When a neutral Sc interstitial in YScO3 [R-3] (40-atom cell) is calculated with DFT (r2SCAN), the largest shift of a host atom is 0.353 Å. We ran DFT (r2SCAN) on a S(O) center (site 4 of 4) in MgTi2O4 [R3m, rhombohedral] (substituted fraction x = 1/16) and found that its substitution energy is 4.07 eV. We ran DFT (r2SCAN) on LaAgZn2 [Fm-3m, cubic] and found that its density of states within about 0.4 eV of the Fermi level is 0.445 states/eV per atom. We ran DFT (r2SCAN) on the (110) YSc4 surface [I4/m, tetragonal] (d_slab = 15.5 Å) and found that its mean distance to the nearest neighbour is 3.219 Å, its distance between the film's outermost nuclei is 14.45 Å and its shortest distance between two atoms is 3.122 Å. We ran MACE-MPA-0 (machine-learned potential) on a Li(Sn) center in Ti3Sn [Pm-3m, cubic] (substituted fraction x = 1/8) and found that its substitution energy is 2.33 eV. In experiments on Fe (phase not stated), the work function is 4.5 eV (value at 0 K). We ran DFT (r2SCAN) on the (0001) Fe surface [R-3m, rhombohedral] (d_slab = 19.3 Å) and found that its work function is 5.22 eV. When Ta8Zn [I4/mmm, tetragonal] is calculated with vdW-DF2, the density of states within about 0.2 eV of the Fermi level is 0.928 states/eV per atom. When the (10-10) Ni3Al surface [P6_3/mmc, hexagonal] (d_slab = 8.7 Å) is calculated with DFT (r2SCAN), the density of states within about 0.2 eV of the Fermi level is 0.760 states/eV per atom, the spin polarisation near the Fermi level is -44.40 % and the largest spin moment on one atom is 0.545 μB. When a Ni(Ta) (q = 0) center in Ta2Pd9Ni [P4/mmm, tetragonal] (48-atom cell, chemical potentials of the pure elements) is calculated with r2SCAN+rVV10 (remark: doubtful: it includes the strain energy of another functional's geometry), the formation energy is 1.77 eV. When Cs2Fe2TeI7 [P1, triclinic] (two dopants in close proximity) is calculated with DFT (r2SCAN) (remark: not the ground state; doubtful: it includes the strain energy of another functional's geometry), the interaction energy of the pair (negative for attraction) is -1.219 eV. We ran DFT (PBEsol) on the (11-20) surface of MgPt2Zn2Ga2 [R-3m] (4.3 Å film) and found that its surface energy is 1.09 J/m2. We ran hybrid DFT (HSE06) on the (100) surface of LaRuNAs [P4/nmm] (6.1 Å film) (remark: doubtful: it includes the strain energy of another functional's geometry) and found that its surface energy is 1.49 J/m2.